When aluminum-doped tetragonal HfO2 (space group P42/nmc) with Al on 6.25% of its cation sites and compensating vacancies on 1.56% of its O sites (film constrained in plane to the (001) net of the polar phase, biaxially strained by +3%, own lowest-energy orientation, alloy modeled by one Hf30Al2O63 SQS) is calculated with r2SCAN+rVV10 (remark: this method missed its lab check; the tetragonal cell is distorted, and is tetragonal only on average), the tr(ε^S)/3 (static, relative) is 24.3, the zero-frequency out-of-plane permittivity, strain-clamped, with in-plane fourfold axis is 26.8, the lowest principal low-frequency permittivity at constant strain, electronic plus ionic is 17.4, the intermediate principal clamped static permittivity ε^S is 24.0 and the highest principal static k value at fixed strain is 31.5.
We ran ωB97M-V//ωB97X-D3(BJ) on the gas-phase electron–WHF3 collision process yielding the WF3⁺ fragment ion, a neutral H atom and 2 free electrons (remark: not checked against measurements; a ground state's spin is unsure; spin-contaminated) and found that its 0 K thermochemical threshold energy is 11.28 eV.
We ran PBEsol on r2SCAN geometries on Pd migration by the vacancy mechanism in NiAl (space group Pm-3m) (on Ni's site, paired with a vacancy of Ni, rich limits set by the pure elements or spontaneous vacancies, ignoring other compounds) (remark: the same calculation in r2SCAN missed its lab check; an upper bound; diffusion in real samples may be far faster) and found that its activation energy of diffusion with equilibrium vacancies, Ni-rich is 3.70 eV and its activation energy of diffusion with equilibrium vacancies, Al-rich is 2.59 eV.
When the reaction Y* + 3 F* + HCl(g) → Y vacancy + YF2Cl(g) + HF(g) at a top Y atom (originally bonded to 8 F) on (010) YF3 surface (simulation cell with a 1.66 nm² cross-section parallel to the surface) is calculated with rev-vdW-DF2//r2SCAN+rVV10 (remark: r2SCAN+rVV10 missed its lab check on which materials etch), the overall reaction energy, normalized per atom removed is 5.67 eV.